Crystal & Symmetry & System & Functional & Result & experiment \\
\hline
perovskite BaZrS$_3$ & - & - & r2SCAN+rVV10 & calculated density 4.34 g/cm3; energy relative to the most stable decomposition products -32 meV per atom; E$_{coh}$ 5.65 eV per atom & - \\
intermetallic Ni$_3$Zn$_{22}$ & C2/m & - & r²SCAN & calculated density 7.88 g/cm3; energy relative to the most stable decomposition products -2 meV per atom; E$_{coh}$ 1.97 eV per atom; DOS(E$_F$) 0.16 per eV per atom & - \\
D03 Fe$_3$Ni & - & - & r²SCAN & calculated density 8.12 g/cm3; energy relative to the most stable decomposition products 27 meV per atom; E$_{coh}$ 4.70 eV per atom; DOS(E$_F$) 0.69 per eV per atom & - \\
AgCdInS3 & Cm & - & r²SCAN & calculated density 4.79 g/cm3; energy relative to the most stable decomposition products 16 meV per atom; E$_{coh}$ 3.17 eV per atom & - \\
intermetallic Sr$_2$PtCu & P2$_1$/m & - & r²SCAN & calculated density 6.65 g/cm3; energy relative to the most stable decomposition products 2 meV per atom; E$_{coh}$ 3.83 eV per atom; DOS(E$_F$) 0.36 per eV per atom & - \\
Ni$_{14}$Pd$_2$Si$_{16}$B & P1 & spin polarisation off & r²SCAN & calculated density 6.15 g/cm3; E$_{coh}$ 5.06 eV per atom; DOS(E$_F$) 0.317 per eV per atom & - \\
Co2Ni5 & C2/c & - & r2SCAN+rVV10 & calculated density 9.33 g/cm3; energy relative to the most stable decomposition products 30 meV per atom; E$_{coh}$ 4.92 eV per atom; DOS(E$_F$) 1.08 per eV per atom & - \\
MgHg2CdS4 & I-42m & - & r2SCAN+rVV10 & calculated density 5.62 g/cm3; energy relative to the most stable decomposition products 42 meV per atom; E$_{coh}$ 2.82 eV per atom & - \\
intermetallic Hf$_3$Co & Cmcm & - & GGA-PBEsol & calculated density 13.35 g/cm3; energy relative to the most stable decomposition products 2 meV per atom; DOS(E$_F$) 1.29 per eV per atom & - \\
BaLaMgRuO6 & R3 & - & r²SCAN & calculated density 6.52 g/cm3; energy relative to the most stable decomposition products 15 meV per atom; E$_{coh}$ 5.75 eV per atom & - \\
silver mercury selenide (Ag$_2$HgSe$_2$) & C2/m & - & r²SCAN & calculated density 7.34 g/cm3; energy relative to the most stable decomposition products 4 meV per atom; E$_{coh}$ 2.43 eV per atom & - \\
intermetallic Os$_2$Ir & Cmcm & - & r²SCAN & calculated density 22.53 g/cm3; energy relative to the most stable decomposition products 4 meV per atom; E$_{coh}$ 7.79 eV per atom; DOS(E$_F$) 0.64 per eV per atom & - \\
Rb$_{16}$K$_7$Rh$_8$SnCl$_{48}$ & Cm & - & HSEsol & calculated density 2.77 g/cm3; energy relative to the most stable decomposition products 19 meV per atom & - \\
calcium vanadium oxide (Ca$_3$V$_2$O$_8$) & C2/c & - & r²SCAN & calculated density 3.54 g/cm3; energy relative to the most stable decomposition products -17 meV per atom; E$_{coh}$ 6.04 eV per atom & Ca3V2O8 (II, trigonal, R3c): density 3.172 g/cm³ \\
MgHgTe2 & R3m & - & r2SCAN+rVV10 & calculated density 5.86 g/cm3; energy relative to the most stable decomposition products 11 meV per atom; E$_{coh}$ 2.48 eV per atom & - \\
TaRhP & Pnma & - & r²SCAN & calculated density 12.40 g/cm3; energy relative to the most stable decomposition products 35 meV per atom; E$_{coh}$ 6.42 eV per atom; DOS(E$_F$) 0.56 per eV per atom & - \\
langasite-type La$_3$Ga$_5$SnO$_{14}$ & - & - & r²SCAN & calculated density 6.00 g/cm3; energy relative to the most stable decomposition products -3 meV per atom; E$_{coh}$ 5.65 eV per atom & - \\
NaLaPdO3 & C2/m & - & r²SCAN & calculated density 6.17 g/cm3; energy relative to the most stable decomposition products 39 meV per atom; E$_{coh}$ 5.08 eV per atom & - \\
hcp Hf & P6$_3$/mmc & - & r²SCAN & calculated density 13.26 g/cm3; E$_{coh}$ 6.36 eV per atom; DOS(E$_F$) 0.621 per eV per atom & density 13.3 g/cm³ (α), cohesive energy 148 kcal/mol, or 6.418 eV per atom (α, A3, heat of sublimation at 298 K) \\
GeTeS & P2$_1$/c & - & r2SCAN+rVV10 & calculated density 4.32 g/cm3; energy relative to the most stable decomposition products 42 meV per atom; E$_{coh}$ 3.39 eV per atom & GeTeS (β): density 4.7 g/cm³ (after shock compression) \\
niobium molybdenum oxide (NbMo$_2$O$_6$) & P4$_2$nm & - & r2SCAN+U+rVV10 & calculated density 5.98 g/cm3; energy relative to the most stable decomposition products 11 meV per atom & - \\
rubidium platinum arsenide (Rb$_2$PtAs$_2$) & Cmcm & - & r2SCAN+rVV10 & calculated density 5.73 g/cm3; energy relative to the most stable decomposition products -10 meV per atom; E$_{coh}$ 3.38 eV per atom & - \\
AuCu3-type YIn$_3$ & - & - & r²SCAN & calculated density 7.32 g/cm3; energy relative to the most stable decomposition products -95 meV per atom; E$_{coh}$ 3.36 eV per atom; DOS(E$_F$) 0.49 per eV per atom & - \\
Sc2Hf3N5 & C2/m & - & r²SCAN & calculated density 10.07 g/cm3; energy relative to the most stable decomposition products -1 meV per atom; E$_{coh}$ 7.18 eV per atom; DOS(E$_F$) 0.23 per eV per atom & - \\
bismuth oxide (BiO$_2$) & C2/c & - & r²SCAN & calculated density 9.34 g/cm3; energy relative to the most stable decomposition products -1 meV per atom; E$_{coh}$ 3.75 eV per atom & - \\
intermetallic TiV$_4$W & C2/m & - & r²SCAN & calculated density 8.22 g/cm3; energy relative to the most stable decomposition products 22 meV per atom; E$_{coh}$ 5.24 eV per atom; DOS(E$_F$) 0.82 per eV per atom & - \\
Sc2Ir5B3 & P4/mbm & no spin & r²SCAN & calculated density 14.46 g/cm3; E$_{coh}$ 6.95 eV per atom; DOS(E$_F$) 0.123 per eV per atom & - \\
zirconium iron silicide (Zr$_3$Fe$_4$Si$_4$) & Immm & - & r2SCAN+rVV10 & calculated density 6.29 g/cm3; energy relative to the most stable decomposition products 17 meV per atom; E$_{coh}$ 5.81 eV per atom; DOS(E$_F$) 0.48 per eV per atom & - \\
strontium calcium antimonide (SrCaSb) & I4/mmm & - & r2SCAN+rVV10 & calculated density 4.05 g/cm3; energy relative to the most stable decomposition products -45 meV per atom; E$_{coh}$ 3.44 eV per atom & - \\
cubic perovskite SrSiO$_3$ & - & - & r²SCAN & calculated density 5.55 g/cm3; energy relative to the most stable decomposition products 278 meV per atom; E$_{coh}$ 5.99 eV per atom & SrSiO3 (monoclinic, C2/c): density 3.65 g/cm³ \\
copper nickel tin oxide (Cu$_2$NiSnO$_4$) & C2/m & - & r²SCAN & calculated density 6.32 g/cm3; energy relative to the most stable decomposition products 19 meV per atom; E$_{coh}$ 4.55 eV per atom & - \\
intermetallic Nb$_2$PtAl$_3$ & P6$_3$/mmc & - & r²SCAN & calculated density 8.21 g/cm3; energy relative to the most stable decomposition products -100 meV per atom; E$_{coh}$ 5.65 eV per atom; DOS(E$_F$) 0.22 per eV per atom & - \\